First-principles data

[hybrid DFT (HSE06)] LaTeBr [Pnma]: theoretical E_gap = 1.3 eV